DFT results

C9H9N3O6RbS2V (P-1)
functional: r2SCAN+rVV10
average atomic basin volume of sulfur from Bader analysis: 26.1 Å³

LiAgPbBr4 (Imma)
functional: r2SCAN+rVV10
average atomic basin volume of lithium from Bader analysis: 4.0 Å³
average atomic basin volume of silver from Bader analysis: 25.4 Å³
average atomic basin volume of lead from Bader analysis: 24.8 Å³
average atomic basin volume of bromine from Bader analysis: 37.4 Å³

LaZn6Ga2 (P4/mmm)
functional: r2SCAN
average atomic basin volume of lanthanum from Bader analysis: 22.7 Å³
average atomic basin volume of zinc from Bader analysis: 15.5 Å³
average atomic basin volume of gallium from Bader analysis: 19.1 Å³

RbVO2(HPO4) (Pbca)
functional: r2SCAN
average atomic basin volume of rubidium from Bader analysis: 26.3 Å³
average atomic basin volume of vanadium from Bader analysis: 7.0 Å³
average atomic basin volume of hydrogen from Bader analysis: 1.3 Å³
average atomic basin volume of phosphorus from Bader analysis: 2.8 Å³
average atomic basin volume of oxygen from Bader analysis: 16.8 Å³

Sc2RhAl (F-43m)
functional: r2SCAN
average atomic basin volume of scandium from Bader analysis: 11.5 Å³
average atomic basin volume of rhodium from Bader analysis: 28.6 Å³
average atomic basin volume of aluminum from Bader analysis: 16.5 Å³

LiInTeS (Cc)
functional: r2SCAN+rVV10
average atomic basin volume of lithium from Bader analysis: 3.9 Å³
average atomic basin volume of indium from Bader analysis: 21.6 Å³
average atomic basin volume of tellurium from Bader analysis: 47.4 Å³
average atomic basin volume of sulfur from Bader analysis: 35.8 Å³

AmTiO3Cl (C2/m)
functional: r2SCAN
average atomic basin volume of americium from Bader analysis: 18.2 Å³
average atomic basin volume of titanium from Bader analysis: 7.0 Å³
average atomic basin volume of oxygen from Bader analysis: 13.7 Å³
average atomic basin volume of chlorine from Bader analysis: 27.6 Å³

InRuO4 (P2/c)
functional: r2SCAN
average atomic basin volume of indium from Bader analysis: 11.5 Å³
average atomic basin volume of ruthenium from Bader analysis: 10.0 Å³
average atomic basin volume of oxygen from Bader analysis: 12.1 Å³

Sc2Rh3In (P4/mmm)
functional: r2SCAN
average atomic basin volume of scandium from Bader analysis: 9.9 Å³
average atomic basin volume of rhodium from Bader analysis: 21.1 Å³
average atomic basin volume of indium from Bader analysis: 15.6 Å³

Ag3Bi3MnSe8 (R-3m)
functional: r2SCAN+rVV10
average atomic basin volume of silver from Bader analysis: 19.1 Å³
average atomic basin volume of bismuth from Bader analysis: 23.8 Å³
average atomic basin volume of manganese from Bader analysis: 11.4 Å³
average atomic basin volume of selenium from Bader analysis: 28.8 Å³

iodine dioxide (IO2) (P21/c)
functional: r2SCAN+rVV10
average atomic basin volume of iodine from Bader analysis: 19.3 Å³
average atomic basin volume of oxygen from Bader analysis: 14.1 Å³

TiSn(PO4)2 (P21/m)
functional: r2SCAN
average atomic basin volume of titanium from Bader analysis: 7.5 Å³
average atomic basin volume of tin from Bader analysis: 22.7 Å³
average atomic basin volume of phosphorus from Bader analysis: 2.8 Å³
average atomic basin volume of oxygen from Bader analysis: 15.5 Å³

Mg3Ga5 (Cmcm)
functional: r2SCAN
average atomic basin volume of magnesium from Bader analysis: 7.3 Å³
average atomic basin volume of gallium from Bader analysis: 26.0 Å³

Cs8HBr4Cl3 (R-3m)
functional: r2SCAN+rVV10
average atomic basin volume of cesium from Bader analysis: 41.1 Å³
average atomic basin volume of hydrogen from Bader analysis: 26.1 Å³
average atomic basin volume of bromine from Bader analysis: 48.0 Å³
average atomic basin volume of chlorine from Bader analysis: 39.5 Å³

Cs5HAt4 (I4)
functional: r2SCAN+rVV10
average atomic basin volume of cesium from Bader analysis: 43.4 Å³
average atomic basin volume of hydrogen from Bader analysis: 27.0 Å³
average atomic basin volume of astatine from Bader analysis: 69.2 Å³

Ti6CoGe2 (P-62m)
functional: r2SCAN
average atomic basin volume of titanium from Bader analysis: 12.2 Å³
average atomic basin volume of cobalt from Bader analysis: 20.7 Å³
average atomic basin volume of germanium from Bader analysis: 23.5 Å³